DFT results

PBEsol predicts that randomly distributed substitutional Ar on Ru sites in ruthenium aluminide (Pm-3m) (concentration 12% on the ruthenium sublattice, 6.1 per 100 sites overall) (remark: many defects may have changed form on relaxing) has a DOS at EF of 0.62 states/(eV atom).
PBEsol predicts that randomly distributed substitutional Ir on Cu sites in copper dialuminide (I4/mcm) (concentration 36% on the copper sublattice, 11.9 per 100 sites overall) has a DOS at EF of 0.39 states/(eV atom).
r2SCAN predicts that a free-standing 2.15 nm diameter [110] nanowire of Ir (Fm-3m) (69 atoms per repeat) has a DOS at EF of 1.17 states/(eV atom).
r2SCAN on PBEsol geometries gives randomly distributed substitutional Al on La sites in Al₂La (Fd-3m) (concentration 18% on the lanthanum sublattice, 5.9 per 100 sites overall) a DOS at EF of 0.59 states/(eV atom).
PBEsol on rescaled r2SCAN geometries predicts that a free-standing [2-1-10] nanowire (d = 0.65 nm) of vanadium disilicide (P6₂22) (modeled as a periodic V₄Si₈ cell of 12 atoms) (remark: partly reconstructed from the ideal cut; functionals differ widely on its moments) has a DOS at EF of 0.684 states/(eV atom).
LDA on PBEsol geometries predicts that a random distribution of aluminum vacancies in Al₃Ni (Pnma) (concentration 8% on the aluminum sublattice, 6.2 per 100 sites overall) (remark: the lattice partly rebuilt itself on relaxing; a cell changed shape, which a film might not allow; not fully relaxed) has a DOS at EF of 0.31 states/(eV atom).
PBEsol + non-self-consistent spin-orbit coupling on rescaled r2SCAN geometries predicts that a free-standing 0.71 nm thick (0001) film of WC (P-6m2) (5 atomic layers, both faces W-terminated, with 6.8 N atoms/nm² adsorbed in an ordered layer on the top face) has a DOS at EF per conductor atom of 0.357 states/(eV atom).
LDA on PBEsol geometries predicts that randomly placed Ga atoms on Ru sites in Ru (P63/mmc) (12.0 per 100 lattice sites) has a DOS at EF of 0.85 states/(eV atom).